Computed values

Within PBE+D3(BJ), the (001) surface of KSbS2 (C2/c) (14.8 Å film) is found to have an EA of 3.41 eV.

Within DFT (PBEsol), beta-Ge3N4 (0001) (P6_3/m) (4.6 Å film) is found to have an EA of 5.66 eV.

Within SCAN, epsilon-FeSi (001) (P2_13) (4.5 Å film) (remark: doubtful) is found to have an EA of 4.53 eV.

beta-NaS (11-20) (11.1 Å film) was studied in hybrid DFT (HSE06), where its EA equals 2.36 eV.

The (010) surface of Si2GeN4 (P21/m) (5.9 Å film) was studied in DFT (PBEsol), where its EA equals 4.55 eV.

A (10-10) slab of zinc telluride ZnTe (P6_3mc) (7.4 Å film) was studied in DFT (LDA), where its EA equals 3.88 eV. Experimentally, ZnTe (cubic, F-43m) has an electron affinity of 3.53 eV (298 K).

A (110) slab of magnesium silicide Mg2Si (Fm-3m) (11.2 Å film) was studied in DFT (PBEsol), where its EA equals 3.72 eV.

Within DFT (PBEsol), a film, in (110) orientation, of lithium aluminum fluoride LiAlF4 (about 9 Å thick) is found to have an EA of 3.05 eV.